HSE06 run on InMg2SbN4 (Pmn2_1, orthorhombic) finished: highest principal lattice thermal conductivity at 300 K from the Peierls–Boltzmann equation with the HSE06 hybrid functional = 62.71 W m⁻¹ K⁻¹
HSE06 run on Hf3Sc4O12 (P-1, triclinic) finished: highest principal lattice thermal conductivity at 300 K from the Peierls–Boltzmann equation with the HSE06 hybrid functional = 3.45 W m⁻¹ K⁻¹
HSE06 run on Zn2CdMgS4 (I-42m, tetragonal) finished: highest principal lattice thermal conductivity at 300 K from the Peierls–Boltzmann equation with the HSE06 hybrid functional = 11.97 W m⁻¹ K⁻¹, increase in lattice thermal conductivity on isotopic purification at 300 K (HSE06) = 3.5 %
HSE06 run on CaBi4O9 (P2/c) finished: highest principal lattice thermal conductivity at 300 K from the Peierls–Boltzmann equation with the HSE06 hybrid functional = 1.79 W m⁻¹ K⁻¹
HSE06 run on PtSeO4 (C2/c, monoclinic) finished: highest principal lattice thermal conductivity at 300 K from the Peierls–Boltzmann equation with the HSE06 hybrid functional = 9.29 W m⁻¹ K⁻¹
HSE06 run on CdAl4As4Se (R3m) finished: highest principal lattice thermal conductivity at 300 K from the Peierls–Boltzmann equation with the HSE06 hybrid functional = 21.46 W m⁻¹ K⁻¹
HSE06 run on BaTe3 (barium tritelluride) (P-42_1m, tetragonal) finished: highest principal lattice thermal conductivity at 300 K from the Peierls–Boltzmann equation with the HSE06 hybrid functional = 0.66 W m⁻¹ K⁻¹
HSE06 run on CaAlO4B (Ccc2, orthorhombic) finished: highest principal lattice thermal conductivity at 300 K from the Peierls–Boltzmann equation with the HSE06 hybrid functional = 4.56 W m⁻¹ K⁻¹